Simulation summary

Formula & Symmetry & Case & Functional & Remark & Result & experimental value \\
\hline
Al$_{2}$FeInRh$_{4}$ & P4/mmm & - & optB88-vdW & not the ground state & net magnetic moment μ 0.49 μ_B/atom & - \\
Cr$_{3}$Se$_{4}$ & P-1 & -1.5% equibiaxial strain in (001) & PBEsol & - & a 3.428 Å; length of lattice vector b 6.163 Å; lattice parameter c 6.687 Å; density 6.414 g/cm³; mean nearest-neighbour distance 2.456 Å; shortest Cr nearest-neighbour distance 2.425 Å & unstrained Cr3Se4 (monoclinic, NiAs-related, C2/m): density 5.818 g/cm³ (X-ray density, X-ray diffraction) \\
STe$_{5}$Ti$_{3}$ & P3m1 & - & HSE06+D3(BJ) & doubtful: it includes the strain energy of another functional's geometry & formation energy -0.92 eV atom⁻¹ & - \\
MnNi$_{6}$Zr & P4/mmm & - & r2SCAN & - & volume 12.0 Å3/atom & - \\
SSe$_{3}$TiZr & Pm & uniaxial strain ∥ [001]: +1.5% & rev-vdW-DF2 & - & mean density of states in a window of roughly ±0.2 eV centred on E$_{F}$ 0.175 states/eV per atom; energy difference ΔE with respect to the unstrained lattice 1.559 meV per atom; uniaxial stress (tension positive) 1.527 GPa & - \\
Sn4Mo3ReW4 & Amm2, no. 38 & -1.5% isotropic strain within the (100) plane & r2SCAN & - & volume 18.2 Å3/atom & - \\
AgCl$_{2}$F$_{4}$FrSn & C2 & +1.6% equibiaxial strain in (001) & r2SCAN+rVV10 & doubtful & hole effective mass (harmonic mean over directions) 6.094 m0 & - \\
zinc-blende GeSi & - & uniaxial strain ∥ [001]: -3.6% & MACE-MPA-0 (machine-learned potential) & - & volume 21.4 Å3/atom & - \\